| Formula | Space group | Theory | Remark | Formation energy from the elements [eV per atom] |
|---|---|---|---|---|
| Ba2Y2O5 | C2/m, monoclinic | vdW-DF2 | doubtful: it includes the strain energy of another functional's geometry | -3.46 |
| HfV3C3Si | R3m, rhombohedral | MACE-MPA-0 (machine-learned potential) | - | -0.55 |